an unsupported (011) nanosheet comprising 8 cationic layers of orthorhombic Pca21-ZrO2 (biaxially strained by -1.5%, bare surfaces, polar axis [001]) was studied in r2SCAN on r2SCAN+rVV10 geometries (remark: not checked against measurements; includes the effect of the field from its faces' net charge; it may have no barrier to the lower form; only metastable), where its surface excess energy per unit area, averaged over both sides and referenced to the equally strained crystal equals 1.844 J/m^2 and its E − E_bulk(monoclinic P21/c, unstrained) equals 601.1 meV per cation.